In experiments on USb (Fm-3m), the formation enthalpy is -138.5 kJ/mol (298.15 K, direct reaction calorimetry).
Q: What does r²SCAN+rVV10 give for USb [R-3m]?
A: The heat of formation is -0.7 eV/atom.

Q: What does DFT (r2SCAN) give for Co2AsTe [P-6m2, hexagonal]?
A: The heat of formation is 0.0 eV/atom.

Task: estimate the r²SCAN+rVV10 result for Sr2Na4GeP4 [Cc, monoclinic].
Answer: heat of formation -0.8 eV/atom

Q: What does DFT (r2SCAN) give for Zn2Pd3La [P6/mmm, hexagonal]?
A: The heat of formation is -0.7 eV/atom.

Q: What does DFT (r2SCAN) give for PdErGe [Imm2, orthorhombic]?
A: The heat of formation is -1.1 eV/atom.

Task: estimate the DFT (r2SCAN) result for Rh2RuZr3 [P4/mmm, tetragonal].
Answer: heat of formation -0.8 eV/atom

Task: estimate the DFT (r2SCAN) result for BiCaO2F [P21/m, monoclinic].
Answer: heat of formation -2.5 eV/atom

Q: What does DFT (r2SCAN) give for AgMgCa [Pnma, orthorhombic]?
A: The heat of formation is -0.3 eV/atom.

Q: What does DFT (r2SCAN) give for NpBa2RbO5 [Immm, orthorhombic]?
A: The heat of formation is -2.9 eV/atom.

Task: estimate the DFT (r2SCAN) result for erbium(III) sulfide [P21/m, monoclinic].
Answer: heat of formation -2.4 eV/atom

Task: estimate the r²SCAN+U result for Fe3CoBi4O12 [P1, triclinic].
Answer: heat of formation -1.5 eV/atom

Task: estimate the r²SCAN+rVV10 result for Zn2Ag2RbBr7 [R32, rhombohedral].
Answer: heat of formation -0.9 eV/atom

Q: What does DFT (r2SCAN) give for AlHf4Si4 [C2/m, monoclinic]?
A: The heat of formation is -0.8 eV/atom.

Q: What does DFT (r2SCAN) give for Mo2AmCsO8 [Pccm, orthorhombic]?
A: The heat of formation is -2.5 eV/atom.

Task: estimate the DFT (r2SCAN) result for Ba2CaBiO6 [R-3].
Answer: heat of formation -2.2 eV/atom

Q: What does DFT (r2SCAN) give for Ni8Mg [I4/mmm, tetragonal]?
A: The heat of formation is 0.0 eV/atom.

Task: estimate the r²SCAN+rVV10 result for C5H4ClNO3S [P21/c, monoclinic].
Answer: heat of formation -0.4 eV/atom

Q: What does DFT (r2SCAN) give for Ca2MgS3 [P-3m1]?
A: The heat of formation is -2.2 eV/atom.

Q: What does DFT (r2SCAN) give for LaTaIr [P4/nmm]?
A: The heat of formation is -0.6 eV/atom.

Task: estimate the DFT (r2SCAN) result for NiTh2B10 [Pbam, orthorhombic].
Answer: heat of formation -0.6 eV/atom

Task: estimate the r²SCAN+rVV10 result for C18H14O2S2 [P-1, triclinic].
Answer: heat of formation 0.0 eV/atom

Q: What does DFT (r2SCAN) give for Al4ScCa [F-43m, cubic]?
A: The heat of formation is -0.4 eV/atom.

Task: estimate the r²SCAN+rVV10 result for Sr2C2At [C2/c].
Answer: heat of formation -0.6 eV/atom

Task: estimate the r²SCAN+rVV10 result for UCaLi2Te4 [P2/m, monoclinic].
Answer: heat of formation -1.3 eV/atom